First-principles data

When an O atom (bonded to 1 In and 2 Ga at 1.85 to 2.09 Å) in amorphous InGaZnO₄ (a-InGaZnO₄) (pristine, quenched model 7) is calculated with DFT (r2SCAN) (remark: such values missed their lab check; a learned potential made the glass), the C_Q(¹⁷O) is 7.09 MHz and the ηQ is 0.02.